At the harmonic transition-state theory on RPBE//rev-vdW-DF2 level, the bond-breaking step RuO<sub>4</sub>* → RuO<sub>3</sub>* + oxygen adatom on ruthenium (0001) with a preadsorbed CO density of 7.9 nm⁻² (slab area 1.02 × 10⁻¹⁴ cm² per cell) (remark: a bond is so stretched that an adsorbate may be little more than its pieces; an adsorbed state may be short-lived; it may split as it lands; a ligand has nearly left the adsorbed molecule) shows a 200 °C forward rate constant, log10(k/s⁻¹) of 13.0, a 300 °C forward rate constant, log10(k/s⁻¹) of 13.1 and a 400 °C forward rate constant, log10(k/s⁻¹) of 13.1.
At the harmonic transition-state theory on rev-vdW-DF2 level, the reaction Rh(C2H4)2(acac)* → Rh(C2H4)2* + acac* on Rh(111) (acac: acetylacetonate) (remark: this method missed its lab check on barriers; it probably has a faster way to split) shows a 200 °C forward rate constant, log10(k/s⁻¹) of 9.1, a 300 °C forward rate constant, log10(k/s⁻¹) of 9.9, a 400 °C forward rate constant, log10(k/s⁻¹) of 10.5, a log10 of the site-normalized backward rate constant in s⁻¹ at unit coverages, 300 °C of 7.8 and a reactive sticking coefficient at 300 °C (log10) of 0.0.
At the harmonic transition-state theory on r2SCAN+rVV10//rev-vdW-DF2 level, Mo(OH)F<sub>4</sub>* + H* -> MoF<sub>4</sub>* + H<sub>2</sub>O* on Mo (110) (remark: the same calculation in rev-vdW-DF2 missed its lab check on barriers; a lower path, on which other bonds change too, may exist) shows a log10 of the forward rate constant in s⁻¹ at 200 °C, per site at unit coverages of -6.7, a log10 of the forward rate constant in s⁻¹ at 300 °C, per site at unit coverages of -3.1 and a log10 of the forward rate constant in s⁻¹ at 400 °C, per site at unit coverages of -0.6.